Simulation summary

## YSi2NbO8 (I-4), phosphorus atom occupying an oxygen lattice site (site 1 of 2), 1 in every 16 substituted
PBEsol results
net spin magnetisation per cell: 1 Bohr magnetons
maximum local spin moment: 0.562 Bohr magnetons

## (11-20)-oriented Al4P2AsSb surface (R3m), 8.1 Å thick
r2SCAN results
VBM depth below vacuum: 5.39 eV

## WMo (Cmmm), (100) surface, 6.3 Å film
PBE results
workfunction: 3.38 eV

## (001)-oriented rocksalt silver chloride surface, 13.6 Å thick
WC results
electron affinity: 4.51 eV
measured: AgCl (Fm-3m): electron affinity = 3 eV